First-principles data

Crystal & Case & Method & Remark & Result \\
\hline
amorphous indium gallium zinc oxide with an atomic ratio of In:Ga:Zn = 1:2:1 & O atom (bonded to 2 In and 1 Ga; to 2 In and 2 Ga without the defect; 2.52 Å from the defect) at interstitial H (charge -1; as a hydroxyl; nearest metals Ga at 2.4 Å, In at 2.5 Å, Ga at 2.8 Å, Ga at 2.9 Å and In at 3.0 Å) & DFT (r2SCAN) & such values missed their lab check; a learned potential made the glass; it may ionize in a larger cell; metals trap two of the electrons, and in HSE06 such forms are almost never as stable as charge +1; includes a lasting rearrangement of the glass & quadrupole coupling C_Q of ¹⁷O 4.69 MHz; field-gradient asymmetry η 0.47 \\
amorphous In-Ga-Zn oxide (In:Ga:Zn = 3:1:2) & O atom (bonded to 2 In and 2 Ga; 2.99 Å from the defect) at interstitial H (charge -1; as H on metal; nearest metals Zn at 1.6 Å, In at 2.1 Å, Zn at 2.6 Å, Zn at 2.7 Å and Zn at 3.1 Å) & DFT (r2SCAN) & such values missed their lab check; a learned potential made the glass; usually not the lowest form at this charge & quadrupole coupling C_Q of ¹⁷O 3.09 MHz; field-gradient asymmetry η 0.37 \\
amorphous indium gallium zinc oxide with an atomic ratio of In:Ga:Zn = 2:2:1 & O atom (bonded to 1 In and 2 Ga at 1.87 to 2.16 Å), undefected host, quenched structure no. 1 & LAK on r2SCAN geometries & such values missed their lab check; a learned potential made the glass & quadrupole coupling C_Q of ¹⁷O 5.31 MHz \\
amorphous indium gallium zinc oxide with an atomic ratio of In:Ga:Zn = 4:2:3 & O atom (bonded to 1 In and 1 Ga; to 2 In and 1 Ga without the defect; 2.72 Å from the defect) at interstitial H (charge -1; as H on metal; nearest metals In at 1.7 Å, In at 2.1 Å, Zn at 2.9 Å, Ga at 3.0 Å and In at 3.1 Å) & LAK on r2SCAN geometries & such values missed their lab check; a learned potential made the glass; usually not the lowest form at this charge & quadrupole coupling C_Q of ¹⁷O 3.95 MHz \\
a-InGaZnO$_4$ (cooling rate 3 K/ps) & O atom (bonded to 2 In and 1 Ga; to 2 In, 1 Ga and 1 Zn without the defect; 2.69 Å from the defect) at an O vacancy holding one H (charge +1; as H on metal; the missing O was bonded to 3 In; nearest metals In at 1.9 Å, In at 2.2 Å, In at 2.3 Å, Ga at 2.9 Å and Ga at 3.5 Å) & DFT (r2SCAN) & such values missed their lab check; a learned potential made the glass & quadrupole coupling C_Q of ¹⁷O 3.98 MHz; field-gradient asymmetry η 0.34 \\
amorphous Ga-Zn oxide (Ga:Zn = 1:5) & O atom (bonded to 1 Ga and 2 Zn; 3.40 Å from the defect) at interstitial H (charge -1; as a hydroxyl; nearest metals Zn at 2.4 Å, Zn at 2.4 Å, Zn at 2.6 Å, Zn at 2.6 Å and Zn at 2.7 Å) & LAK on r2SCAN geometries & such values missed their lab check; a learned potential made the glass; metals trap two of the electrons, and in HSE06 such forms are almost never as stable as charge +1; includes a lasting rearrangement of the glass & quadrupole coupling C_Q of ¹⁷O -4.40 MHz \\
amorphous In-Ga mixed oxide with a molar In-to-Ga ratio of 3:1 & O atom (neighbours Ga at 1.86 Å (which has 3 O), In at 2.13 Å (5 O), In at 2.21 Å (5 O); 1.88 Å from the defect) at an O vacancy holding one H (charge -1; as H on metal; the missing O was bonded to 3 In and 1 Ga; nearest metals Ga at 1.3 Å, In at 1.7 Å, In at 2.6 Å, In at 2.6 Å and In at 3.7 Å) & LAK on r2SCAN geometries & such values missed their lab check; a learned potential made the glass; metals trap two of the electrons, and in HSE06 such forms are almost never as stable as charge +1; the sign means little, as η is near 1 & quadrupole coupling C_Q of ¹⁷O 3.71 MHz; field-gradient asymmetry η 0.95 \\
amorphous Ga-Zn mixed oxide with a molar Ga-to-Zn ratio of 1:2 & O atom (neighbours Ga at 1.95 Å (which has 4 O), Ga at 1.95 Å (4 O), Ga at 1.97 Å (3 O), Zn at 2.20 Å (4 O); 2.59 Å from the defect) at an O vacancy (charge 0; the missing O was bonded to 2 Ga and 2 Zn; nearest metals Ga at 1.6 Å, Ga at 1.7 Å, Zn at 2.6 Å, Zn at 2.8 Å and Zn at 3.3 Å) & LAK on r2SCAN geometries & such values missed their lab check; a learned potential made the glass; includes a lasting rearrangement of the glass & quadrupole coupling C_Q of ¹⁷O 2.50 MHz; field-gradient asymmetry η 0.23 \\
amorphous In-Ga mixed oxide with a molar In-to-Ga ratio of 1:2 & O atom (of a hydroxyl; neighbours Ga at 2.08 Å (which has 6 O), Ga at 2.09 Å (6 O), In at 2.26 Å (4 O); H at 0.969 Å; 0.97 Å from the defect) at interstitial H (charge -1; as a hydroxyl; nearest metals Ga at 2.3 Å, Ga at 2.5 Å, In at 2.7 Å, Ga at 2.9 Å and In at 3.1 Å) & DFT (r2SCAN) & such values missed their lab check; a learned potential made the glass; metals trap two of the electrons, and in HSE06 such forms are almost never as stable as charge +1 & quadrupole coupling C_Q of ¹⁷O -6.33 MHz; field-gradient asymmetry η 0.24 \\
amorphous In-Ga-Zn oxide (In:Ga:Zn = 3:2:1) & O atom (bonded to 2 In and 2 Zn at 1.95 to 2.26 Å), defect-free, quenched sample 1 & r2SCAN with semicore states & such values missed their lab check; a learned potential made the glass; the sign means little, as η is near 1 & quadrupole coupling C_Q of ¹⁷O -1.01 MHz \\
amorphous Ga-Zn oxide (Ga:Zn = 2:1) & O atom (bonded to 1 Ga and 3 Zn; 3.73 Å from the defect) at interstitial H (charge +1; as a hydroxyl; nearest metals Ga at 2.4 Å, Zn at 2.5 Å, Zn at 2.5 Å, Ga at 2.7 Å and Ga at 2.8 Å) & LAK on r2SCAN geometries & such values missed their lab check; a learned potential made the glass & quadrupole coupling C_Q of ¹⁷O 2.33 MHz \\
amorphous In-Ga-Zn oxide (In:Ga:Zn = 1:3:2) & O atom (bonded to 1 In, 1 Ga and 1 Zn; 2.49 Å from the defect) at an O vacancy holding one H (charge +1; as H on metal; the missing O was bonded to 1 In, 1 Ga and 2 Zn; nearest metals Ga at 1.8 Å, Zn at 1.9 Å, In at 2.4 Å, Zn at 2.6 Å and Ga at 3.6 Å) & DFT (r2SCAN) & such values missed their lab check; a learned potential made the glass & quadrupole coupling C_Q of ¹⁷O 4.44 MHz; field-gradient asymmetry η 0.28 \\